First-principles data

cubic Pb<sub>3</sub>Ni<sub>3</sub>O<sub>11</sub> [Pn-3], (1 1 1) facet, no spin | DFT (r2SCAN) | E<sub>surf</sub> 1.26 J m-2
BeCN2 [Cc] | hybrid DFT (HSE06) | calculated smallest direct band-gap energy E<sub>g</sub>,dir 3.19 eV